PBEsol predicts that Ir4SnPb3 [Imm2] has a calculated Eg of 0.00 eV. r2SCAN gives gadolinium substituting for yttrium (Gd_Y) (14-fold site) in orthorhombic Y3CTe [Cmcm, no. 63] (substituted fraction x = 1/18) (remark: doubtful: the cells may be in different spin or electronic states, so their differences needn't come from the stated change) a DOS within ~0.4 eV of EF of 0.570 states/eV per atom. HSEsol+SOC gives the (100) surface of MgAuZn2 [I-4m2] (12.2 Å film) a work function of 4.22 eV. vdW-DF-cx gives sulfur substituting for chlorine (S_Cl) (2-fold site) in monoclinic iodine monochloride [Cm, no. 8] (substituted fraction x = 1/16) a net μ_spin per cell of 1 Bohr magnetons and a largest atomic spin magnetic moment of 0.482 Bohr magnetons. HSEsol predicts that the (110) surface of monoclinic Mg3PdZn [C2/m, no. 12] (8.7 Å thick film) has a calculated Eg of 0.00 eV. HSE06 gives the (10-10) surface of rhombohedral Ba2Au6ZnGa [R-3m, no. 166] (7.9 Å thick film) a work function of 3.70 eV. PET-OMAD-S+D3(BJ) (machine-learned potential) gives monoclinic Cu2ZrSSeTe [C2/m, no. 12] (remark: without LO-TO splitting) a top zone-centre optical mode of 337 cm⁻¹. LDA gives lead substituting for tantalum (Pb_Ta) in tetragonal TaMn2Ge [P4/mmm, no. 123] (substituted fraction x = 1/8) (remark: doubtful: the average over energy may be far from the value at the Fermi level itself, and can even change the other way) a DOS spin polarization near EF of -41.43 %. SG4 gives the (11-20) surface of Pb2CdSnSe4 [R3m] (4.2 Å film) a valence band maximum below the vacuum level of 4.76 eV. LDA gives the (110) surface of tetragonal NbV4W5 [P4/mmm, no. 123] (6.5 Å thick film) a work function of 4.64 eV. LDA gives orthorhombic Ba2CaS3 [Immm, no. 71] (remark: doubtful: it includes the strain energy of another functional's geometry) an E_f of -2.19 eV atom⁻¹. r2SCAN predicts that FePd8Ni2 [C2/m] (remark: doubtful) has a DOS within ~0.4 eV of EF of 0.837 states/eV per atom. r2SCAN gives the (110) surface of TiRuPtAl [P4mm] (6.6 Å film) a DOS within ~0.2 eV of EF of 0.436 states/eV per atom. PBEsol predicts that the (010) surface of orthorhombic Sr2CaIr [Pnma, no. 62] (4.8 Å thick film) has a work function of 2.60 eV. TM predicts that a neutral vacancy on the aluminum sublattice (V_Al) (next to 8 Al, 2 Sc and 2 Ti) in tetragonal ScTiAl6 [P4/mmm, no. 123] (periodic cell with 32 atoms) has a DOS within ~0.4 eV of EF of 0.381 states/eV per atom. PBEsol predicts that hexagonal TiIrP [P-62m, no. 189] has an elastic modulus C44 of 91.58 GPa, an isotropic Poisson ratio (VRH) of 0.319, a polycrystalline longitudinal sound velocity of 5.897 km/s, a shear sound speed (polycrystalline) of 3.042 km/s and a Debye temperature derived from elastic moduli of 423.4 K. PBEsol predicts that Au substituting for Pt in PtCuAl6 [Pmmm] (16.7% Au) has a DOS within ~0.4 eV of EF of 0.339 states/eV per atom. HSEsol gives tetragonal HgZn4Te5 [I-4m2, no. 119] a calculated Eg of 1.43 eV. PBEsol predicts that monoclinic Y5TaNbO12 [C2, no. 5] has a DOS within ~0.4 eV of EF of 0.073 states/eV per atom and a mixing enthalpy with respect to C2/m Y5Nb2O12 and C2/m Y5Ta2O12 of -1.598 meV/atom. r2SCAN gives the (010) surface of monoclinic ThTlTe2Br [P2_1/m, no. 11] (6.7 Å thick film) an E_vac − E_CBM of 4.06 eV. r2SCAN predicts that tetragonal Pd2MgAl [P4/mmm, no. 123] has a DOS within ~0.4 eV of EF of 0.349 states/eV per atom. HSE06 gives Ti substituting for Zr in Hf2Zr2Al3 [P6/mmm] (1 in 12) (remark: doubtful: it includes the strain energy of another functional's geometry) a ΔE_sub of 0.62 eV. r2SCAN gives P substituting for S in AgCu2TiS4 [I-42m] (1 in 16) a mean distance between the dopant and its 4 nearest neighbours of 2.291 angstrom and a per-atom volume change ΔV/V0 of -3.008 %. PBEsol predicts that aluminum substituting for hafnium (Al_Hf) in monoclinic hafnium disilicide [C2/c, no. 15] (substituted fraction x = 1/10) has a DOS within ~0.4 eV of EF of 0.283 states/eV per atom. N12-SX gives the (100) surface of MgHg4Se5 [I-4m2] (6.5 Å film) a calculated Eg of 1.36 eV. MACE-MPA-0 (machine-learned potential) predicts that a neutral vacancy on the carbon sublattice (V_C) (next to 5 Nb and 1 Ti) in triclinic TiNb4TaC6 [P1, no. 1] (36-atom supercell, referenced to the pure elements) has an energy of formation of 0.12 eV. PBEsol+D3(BJ) predicts that the (100) surface of tetragonal MgZnO2 [P-4m2, no. 115] (8.1 Å thick film) has an E_vac − E_CBM of 3.65 eV. HSE06 predicts that a neutral vacancy on the nitrogen sublattice (V_N) (site 2 of 3) in orthorhombic Ca2MnWN4 [Pmn2_1, no. 31] (32-atom supercell, referenced to the pure elements) has an energy of formation of 3.10 eV. rVV10 gives Cl substituting for S (next to 2 Pd and 1 Pt) in PtPdS4 [C2/m] (1 in 24) a net μ_spin per cell of 0.992 Bohr magnetons and a largest atomic spin magnetic moment of 0.154 Bohr magnetons. r2SCAN gives trigonal Mo7CrN8 [P3m1, no. 156] a DOS within ~0.4 eV of EF of 0.390 states/eV per atom. OFR2 predicts that SrCdNi6O8 [Pm-3] has a DOS within ~0.4 eV of EF of 0.381 states/eV per atom and a mixing enthalpy with respect to Pm-3n CdNi3O4 and Pm-3n SrNi3O4 of -7.494 meV/atom. GW (G0W0 from r2SCAN) gives Cs4AsP5 [Cm] a calculated Eg of 2.02 eV.